Simulation summary

HSE run on CaC₂O₄ (space group Pmna), substitutional chlorine on the oxygen site, 4h position, fractional coordinates 0, 0.47, 0.18 finished: (+/0) level relative to the valence band maximum = 2.67 eV, (+/0) level's depth below the conduction band minimum = 2.26 eV
r²SCAN with HSE06 band edges run on YSc₅N₆ (space group C2/m), vacant scandium site, at (x, y, z) = (0, 0.33, 0), Wyckoff 4g finished: (3+/3-) level relative to the valence band maximum = 0.22 eV, (3+/3-) level's depth below the conduction band minimum = 0.73 eV
r²SCAN+rVV10 with HSE06 band edges run on LaBi3Te6 (space group P21/m), Pb on Bi's site, site 2e at 0.6 0.25 0.15 finished: (0/-) level relative to the valence band maximum = 0.01 eV, (0/-) level's depth below the conduction band minimum = 1.12 eV
r²SCAN+rVV10 with HSE06 band edges run on BiI₃ (space group P3̄1m), substitutional lanthanum on the bismuth site (remark: further charges may be stable) finished: (0/2-) level relative to the valence band maximum = 2.77 eV, (0/2-) level's depth below the conduction band minimum = 0.11 eV
DD-RSH-CAM run on Sr6Al7O16F (space group I-42d), Fe on Al's site, site 16e at 0.02 0.73 0.39 finished: (2+/+) level relative to the valence band maximum = 0.26 eV, (2+/+) level's depth below the conduction band minimum = 7.45 eV, (+/0) level relative to the valence band maximum = 1.39 eV, (+/0) level's depth below the conduction band minimum = 6.31 eV, (0/-) level relative to the valence band maximum = 6.56 eV, (0/-) level's depth below the conduction band minimum = 1.15 eV
r²SCAN run on HfZrO4 (space group Pc), Al on Hf's site next to W on Hf's site, an ordered alloy (remark: some electrons of Al_Hf–W_Hf(-4) may be the host's own; Al_Hf–W_Hf(-4) may not be converged) finished: (2-/4-) level relative to the valence band maximum = 4.27 eV
HSE run on AlN, substitutional calcium on the aluminum site neighboring substitutional sulfur on the nitrogen site (remark: at or just beyond a band edge in HSE06) finished: (0/-) level relative to the valence band maximum = 5.62 eV, (0/-) level's depth below the conduction band minimum = -0.02 eV
r²SCAN run on rutile SnO2 (space group P42/mnm), Al on Sn's site finished: (+/0) level relative to the valence band maximum = -0.17 eV, (0/-) level relative to the valence band maximum = 0.20 eV
DD-RSH-CAM run on SrO2 (space group Pnma), F on O's site, site 4c at 0.37 0.25 0.57 (remark: further charges may be stable) finished: (0/-) level relative to the valence band maximum = 2.42 eV, (0/-) level's depth below the conduction band minimum = 4.39 eV
HSE run on HfSiO₄ (space group I4₁/amd), substitutional boron on the silicon site neighboring a vacant oxygen site finished: (2+/+) level relative to the valence band maximum = 0.14 eV, (2+/+) level's depth below the conduction band minimum = 7.10 eV, (+/0) level relative to the valence band maximum = 4.88 eV, (+/0) level's depth below the conduction band minimum = 2.36 eV, (0/-) level relative to the valence band maximum = 5.61 eV, (0/-) level's depth below the conduction band minimum = 1.63 eV
r²SCAN with HSE06 band edges run on Bi₃In₅S₁₂ (space group C2/m), native sulfur interstitial (remark: further charges may be stable) finished: (5+/4+) level relative to the valence band maximum = 0.55 eV, (5+/4+) level's depth below the conduction band minimum = 1.54 eV, (4+/2+) level relative to the valence band maximum = 0.67 eV, (4+/2+) level's depth below the conduction band minimum = 1.43 eV, (2+/0) level relative to the valence band maximum = 1.31 eV, (2+/0) level's depth below the conduction band minimum = 0.78 eV
PBE0 run on monoclinic Ga₂O₃, substitutional beryllium on the gallium site neighboring substitutional nitrogen on the oxygen site (remark: Be_Ga–N_O(+4) has rearranged away from the named sites; Be_Ga–N_O(+4) may not be converged; the host may rearrange around Be_Ga–N_O(+3); the host may rearrange around Be_Ga–N_O(+4)) finished: (4+/3+) level relative to the valence band maximum = 1.65 eV